Simulation summary

| compound | symmetry | functional | shear modulus μ [GPa] | E [GPa] | Poisson ratio (ν) | theoretical density [g/cc] | incompressibility K [GPa] | AU |
|---|---|---|---|---|---|---|---|---|
| Ba2VS3F2 | Pnma | r2SCAN meta-GGA | 21.6 | 55.9 | 0.29 | 4.14 | 43.4 | 0.42 |